Calculated properties

thermal ALD of iridium on Ir(211) from (methylcyclopentadienyl)(1,3-cyclohexadiene)iridium with consecutive O2 and H2 pulses, doses: 10 Pa for 2 s then 100 Pa for 10 s then 100 Pa for 10 s, with 5 s purges, chd: 1,3-cyclohexadiene; a mean-field microkinetic model on r2SCAN+rVV10//rev-vdW-DF2 (worse than guessing on published processes) (remark: this model missed its lab check; every site acts as a step edge in the model; the precursor already loosens a ligand as it lands; the model has no sink for the precursor's carbon, so any that stays limits growth; no growth of Ir, with solid C favoured; that may be false, as this functional puts deposition too far uphill; not yet steady; a gap in growth may be false, as a full layer can jam in the model); net Ir GPC at 100 °C: 0.14 atoms/nm²